DFT results

Q: What does r2SCAN meta-GGA give for cubic Pb₂Sb₂O₇?
A: The reflectance at 450 nm is 16 %, the reflectance at 550 nm is 17 %, the reflectance at 633 nm is 15 % and the reflectance at 650 nm is 14 %.